Calculated properties

[PET-OMAD-S (machine-learned potential)] AuZnTa6 (P4/mmm): ΔH_f = 0.0 eV atom⁻¹
[PET-OMAD-S (machine-learned potential)] In2Al4N3As3 (Cm): ΔH_f = -0.4 eV atom⁻¹
[LAK] HgPb5SeTe5 (P3m1) (remark: doubtful: it includes the strain energy of another functional's geometry): ΔH_f = -0.4 eV atom⁻¹
[OFR2] CdAu4Ca5 (P4/mmm) (remark: doubtful: it includes the strain energy of another functional's geometry): ΔH_f = -0.7 eV atom⁻¹